Calculated properties

Crystal	Case	Method	Remark	Molecular adsorption energy (negative if bound) [eV]
methylated amorphous SiO2 (a model of SiOCH), with 2.8 Si-CH3 and 1.4 OH per nm²	RuO4 adsorbed on a full inhibitor layer of octylphosphonic acid (bound by OctPO3H2 + OH* → PC8H18O3* + H2O; 0.7 per nm²), 1.45 nm² cell	ωB97M-V//r2SCAN+rVV10	not checked against measurements; one patch of a glass that a learned potential made; the slab may have a lower form	-0.49